Simulation summary

Within r²SCAN+U, triclinic MnAlF$_{6}$ (P$\bar{1}$) is found to have a formation enthalpy of -3.3 eV atom⁻¹.
Ga4Te5 (R32) was studied in r²SCAN+rVV10, where its formation enthalpy equals -0.3 eV atom⁻¹.
Within r2SCAN meta-GGA, tetragonal Cu$_{6}$AgZn$_{6}$ (I4/mmm) is found to have a formation enthalpy of -0.1 eV atom⁻¹.
tetragonal Fe$_{2}$NiPd (P4/mmm) was studied in r2SCAN meta-GGA, where its formation enthalpy equals -0.1 eV atom⁻¹.
tetragonal TaW (P4/nmm) was studied in r2SCAN meta-GGA, where its formation enthalpy equals -0.1 eV atom⁻¹.
NaSc3S4 (Cmmm) was studied in r²SCAN+rVV10, where its formation enthalpy equals -2.1 eV atom⁻¹.
tetragonal Y$_{2}$AuC$_{2}$ (I4/mmm) was studied in r2SCAN meta-GGA, where its formation enthalpy equals -0.4 eV atom⁻¹.
tetragonal Mg$_{7}$Ge$_{2}$Bi$_{2}$ (P$\bar{4}$m2) was studied in HSE06 hybrid DFT, where its formation enthalpy equals -0.3 eV atom⁻¹.
Within HSE06 hybrid DFT, rhombohedral SnBi (R3m) is found to have a formation enthalpy of 0.1 eV atom⁻¹.
Within r2SCAN meta-GGA, Heusler Rh$_{2}$MnGe (Fm$\bar{3}$m) is found to have a formation enthalpy of -0.6 eV atom⁻¹.
tetragonal CaO$_{2}$ (I4/mmm) was studied in r2SCAN meta-GGA, where its formation enthalpy equals -2.1 eV atom⁻¹. As measured, CaO2 (I4/mmm) has a formation enthalpy of -652.7 kJ/mol (298 K).
orthorhombic ZnSc3B5 (Cmcm, No. 63) was studied in r2SCAN meta-GGA, where its formation enthalpy equals -0.8 eV atom⁻¹.
hexagonal TaO$_{2}$Br (P6/mmm) was studied in r2SCAN meta-GGA, where its formation enthalpy equals -2.5 eV atom⁻¹.
tetragonal K$_{2}$TlW$_{2}$Mo$_{2}$O$_{12}$ (P$\bar{4}$m2) was studied in r2SCAN meta-GGA, where its formation enthalpy equals -2.1 eV atom⁻¹.
Zn2SnSiN4 (Pmn21) was studied in r2SCAN meta-GGA, where its formation enthalpy equals -0.5 eV atom⁻¹.
Within r²SCAN+U, trigonal Mg$_{4}$VO$_{5}$ (P$\bar{3}$m1) is found to have a formation enthalpy of -2.9 eV atom⁻¹.
Within r²SCAN+U, monoclinic Li$_{4}$MoO$_{5}$ (C2/c) is found to have a formation enthalpy of -2.3 eV atom⁻¹.
Within r2SCAN meta-GGA, hexagonal Zr$_{3}$BeB$_{5}$ (P$\bar{6}$m2) is found to have a formation enthalpy of -0.9 eV atom⁻¹.
Within HSE06 hybrid DFT, Cs2Te3 (Pnma) is found to have a formation enthalpy of -0.9 eV atom⁻¹.
Within r2SCAN meta-GGA, monoclinic GaWN$_{3}$ (Cc) is found to have a formation enthalpy of -0.3 eV atom⁻¹.
Within r2SCAN meta-GGA, tetragonal Pt$_{5}$ZnAs (P4/mmm) is found to have a formation enthalpy of -0.4 eV atom⁻¹.
orthorhombic TlBaAsO$_{4}$ (Pnma) was studied in r2SCAN meta-GGA, where its formation enthalpy equals -2.0 eV atom⁻¹.
tetragonal Zn$_{3}$MnO$_{4}$ (I$\bar{4}$2m) was studied in r²SCAN+U, where its formation enthalpy equals -1.8 eV atom⁻¹.
Within r2SCAN meta-GGA, AgPbZn2O4 (I-42m) is found to have a formation enthalpy of -1.0 eV atom⁻¹.